At the r2SCAN+SOC level, Li4AgCu (space group Amm2, No. 38) (remark: doubtful: it includes the strain energy of another functional's geometry) shows an energy of mixing from Ag5Cu and Li5Cu in the Amm2 structure of -88.86 meV/atom. At the r2SCAN level, a film with its surfaces parallel to the (10-10) planes of TaAu5 (film thickness ca. 13 Å, Miller–Bravais indices {11-20} in the hexagonal parent, Pd substitution at the outermost Au positions) shows a work function of 4.55 eV.